At the LDA level, trigonal CsK$_{2}$Nb$_{3}$O$_{9}$ in P3m1 (remark: doubtful: it includes the strain energy of another functional's geometry) shows a formation energy referenced to the R3m phases of KNbO$_{3}$ and CsNbO$_{3}$ of 14.95 meV atom⁻¹. At the LDA level, Cs2KNb3O9 in P3m1 (remark: doubtful: it includes the strain energy of another functional's geometry) shows a formation energy referenced to the R3m phases of KNbO$_{3}$ and CsNbO$_{3}$ of 15.05 meV atom⁻¹.